[r2SCAN+rVV10] Ba2Au2Sb [C2/m, monoclinic]: Au–Au nearest-neighbor distance = 2.76 angstrom, first-neighbor distance r(Au–Sb) = 2.78 angstrom, first-neighbor distance r(Ba–Au) = 3.44 angstrom
[DFT (r2SCAN)] Ca6PdPt2 [Immm, orthorhombic]: first-neighbor distance r(Ca–Pt) = 3.00 angstrom, first-neighbor distance r(Ca–Pd) = 3.03 angstrom
[r2SCAN+rVV10] Sr3Ce2ZrAs6 [C2/m]: first-neighbor distance r(Zr–As) = 2.80 angstrom, first-neighbor distance r(Ce–As) = 2.91 angstrom, first-neighbor distance r(Sr–As) = 3.11 angstrom
[r2SCAN+rVV10] Ca2Sn3Bi3 [P-62m, hexagonal]: Sn–Sn nearest-neighbor distance = 3.03 angstrom, first-neighbor distance r(Sn–Bi) = 3.25 angstrom, first-neighbor distance r(Ca–Sn) = 3.27 angstrom
[r2SCAN+rVV10] TlCuIrBr6 [C2, monoclinic]: first-neighbor distance r(Cu–Br) = 2.48 angstrom, first-neighbor distance r(Ir–Br) = 2.48 angstrom, first-neighbor distance r(Tl–Br) = 3.18 angstrom
[DFT (r2SCAN)] Cs3RbCd2Pb2 [Pm]: first-neighbor distance r(Cd–Pb) = 2.84 angstrom, first-neighbor distance r(Cs–Pb) = 3.99 angstrom, first-neighbor distance r(Rb–Pb) = 4.00 angstrom, first-neighbor distance r(Cs–Rb) = 4.05 angstrom, Cs–Cs nearest-neighbor distance = 4.06 angstrom
[r2SCAN+rVV10] C18H20CuN4O6 [P-1, triclinic]: first-neighbor distance r(H–O) = 1.01 angstrom, first-neighbor distance r(H–C) = 1.08 angstrom, first-neighbor distance r(C–O) = 1.26 angstrom, first-neighbor distance r(N–C) = 1.28 angstrom, C–C nearest-neighbor distance = 1.38 angstrom, first-neighbor distance r(Cu–O) = 1.98 angstrom
[DFT (r2SCAN)] Lu2Rh3Cd [P-3m1]: first-neighbor distance r(Lu–Rh) = 2.78 angstrom, first-neighbor distance r(Rh–Cd) = 2.81 angstrom
[DFT (r2SCAN)] AgP2 [P2_1/c, monoclinic]: P–P nearest-neighbor distance = 2.20 angstrom, first-neighbor distance r(Ag–P) = 2.50 angstrom
[DFT (r2SCAN)] MgCo4As2 [P4_2/mnm, tetragonal]: first-neighbor distance r(Co–As) = 2.34 angstrom, first-neighbor distance r(Mg–As) = 2.79 angstrom
[r2SCAN+rVV10] C22H16Cd3N30S6 [P-1]: first-neighbor distance r(C–H) = 1.08 angstrom, first-neighbor distance r(C–N) = 1.17 angstrom, first-neighbor distance r(C–S) = 1.62 angstrom, first-neighbor distance r(Cd–N) = 2.20 angstrom
[r2SCAN+rVV10] Rb2GeTeS2 [C2/m, monoclinic]: first-neighbor distance r(Ge–S) = 2.16 angstrom, first-neighbor distance r(Ge–Te) = 2.52 angstrom, first-neighbor distance r(Rb–S) = 3.25 angstrom
[r2SCAN+U] CaGe2VO7 [C2, monoclinic]: first-neighbor distance r(Ge–O) = 1.72 angstrom, first-neighbor distance r(V–O) = 1.85 angstrom, first-neighbor distance r(Ca–O) = 2.25 angstrom
[DFT (r2SCAN)] La2NiPdN [P4/mmm, tetragonal]: first-neighbor distance r(Ni–N) = 1.84 angstrom, first-neighbor distance r(La–N) = 2.59 angstrom, first-neighbor distance r(La–Pd) = 3.18 angstrom
[r2SCAN+rVV10] MgBi2 [Cmcm, orthorhombic]: first-neighbor distance r(Mg–Bi) = 2.98 angstrom, Bi–Bi nearest-neighbor distance = 3.26 angstrom
[DFT (r2SCAN)] Ti2IrPd2PtAl2 [P-4m2, tetragonal]: first-neighbor distance r(Ti–Ir) = 2.66 angstrom, first-neighbor distance r(Ti–Pd) = 2.66 angstrom, first-neighbor distance r(Ir–Al) = 2.68 angstrom, first-neighbor distance r(Pd–Al) = 2.68 angstrom, first-neighbor distance r(Pt–Al) = 2.68 angstrom
[DFT (r2SCAN)] Ba2IrZn3Sn4 [P-4m2, tetragonal]: first-neighbor distance r(Ir–Sn) = 2.70 angstrom, first-neighbor distance r(Zn–Sn) = 2.70 angstrom, first-neighbor distance r(Ba–Ir) = 3.58 angstrom
[DFT (r2SCAN)] Pd8AgGa2 [C2/m, monoclinic]: first-neighbor distance r(Pd–Ga) = 2.55 angstrom, Pd–Pd nearest-neighbor distance = 2.70 angstrom, first-neighbor distance r(Pd–Ag) = 2.80 angstrom
[DFT (r2SCAN)] TiNbMoGa [P4mm, tetragonal]: first-neighbor distance r(Ti–Mo) = 2.74 angstrom, first-neighbor distance r(Nb–Mo) = 2.75 angstrom, first-neighbor distance r(Ti–Ga) = 2.76 angstrom
[DFT (r2SCAN)] Pd9Sn2Te [P4/mmm, tetragonal]: Pd–Pd nearest-neighbor distance = 2.81 angstrom, first-neighbor distance r(Pd–Sn) = 2.82 angstrom, first-neighbor distance r(Pd–Te) = 2.85 angstrom
[DFT (r2SCAN)] NaCu6InO8 [Pm-3]: first-neighbor distance r(Cu–O) = 1.95 angstrom, first-neighbor distance r(In–O) = 2.30 angstrom, first-neighbor distance r(Na–O) = 2.46 angstrom
[DFT (r2SCAN)] Ba4Ti2IrO10 [Cmce, orthorhombic]: first-neighbor distance r(Ti–O) = 1.79 angstrom, first-neighbor distance r(Ir–O) = 1.99 angstrom, first-neighbor distance r(Ba–O) = 2.68 angstrom
[DFT (r2SCAN)] Sc2CoCu [P4/mmm, tetragonal]: first-neighbor distance r(Sc–Co) = 2.77 angstrom, first-neighbor distance r(Sc–Cu) = 2.77 angstrom
[DFT (r2SCAN)] MgZr3Tc2 [P4/mmm, tetragonal]: first-neighbor distance r(Zr–Tc) = 2.77 angstrom, first-neighbor distance r(Mg–Zr) = 3.16 angstrom